DFT results

Compound & Symmetry & System & Functional & Remark & A$_{iso}$(¹⁸³W) [MHz] \\
\hline
monoclinic hafnia & P2$_{1}$/c & lanthanum incorporated on the hafnium sublattice next to tungsten incorporated on the hafnium sublattice (LaHf–WHf), charge +2, spin 1/2, about C1 symmetry, nucleus: W with 7 O at 1.83 to 2.23 Å, part of the defect, 4.6 Å from the atom with the most spin & PBEsol on HSE06 geometries & transition-metal guests' couplings missed their lab check; the PAW potential made test molecules' isotropic parts too large; the isotropic part lacks core polarization & -0.24 \\
ZB gallium(III) arsenide & - & tungsten interstitial ($\mathrm{W_{i}}$), charge +3, spin 3/2, about Td symmetry, nucleus: W with 4 Ga at 2.69 to 2.70 Å and 6 As at 2.80 to 2.81 Å, part of the defect and with the most spin & DD-PBE0 on HSE06 geometries & transition-metal guests' couplings missed their lab check; much of the isotropic part may be the PAW potential's error; the PAW potential made test molecules' isotropic parts too large; the orbital term is left out, and may be large; the isotropic part lacks core polarization & -66.0 \\